## Al₄P₂BiAs in I4̄
HSE06 results
Debye temperature from elastic constants: 375.5 K

## Ca₂ZnO₃ in Immm
LDA+U results
Debye temperature from elastic constants: 555.2 K

## TaPt in P4/mmm
PBEsol results
Debye temperature from elastic constants: 339.9 K

## Cu₂CdSnBi₂ in P4̄m2
MACE-MPA-0 (machine-learned potential) results
Debye temperature from elastic constants: 134.4 K

## La₂WMoC₃ in Cm
PBEsol results
Debye temperature from elastic constants: 393.1 K

## MgHg₃STe₃ in Amm2
PBEsol results
Debye temperature from elastic constants: 145.6 K

## SrS3 in P-421m
PBEsol results
Debye temperature from elastic constants: 346.0 K

## InPd₂SnBi in C2/m
PBEsol results
Debye temperature from elastic constants: 191.6 K

## MgHg2Se3 in Cm
PET-MAD-S 1.6 (machine-learned potential) results
Debye temperature from elastic constants: 161.7 K

## NbMo₅ in C2/m
r²SCAN results
Debye temperature from elastic constants: 453.5 K

## TiRhSi in Pnma
r²SCAN results
Debye temperature from elastic constants: 518.5 K

## ordered Rb₀.₅Li₀.₅Br in Immm
PBEsol results
Debye temperature from elastic constants: 135.8 K

## RuSn₅Pb₃ in P6̄2m
PBEsol results
Debye temperature from elastic constants: 129.2 K

## AuAg₄In in Cmmm
PBEsol results
Debye temperature from elastic constants: 206.6 K

## YCu₂Si₂ in Fmmm
HSE12s results
Debye temperature from elastic constants: 494.6 K

## Sr₅Ca₂ in C2/m
PBEsol results
Debye temperature from elastic constants: 144.2 K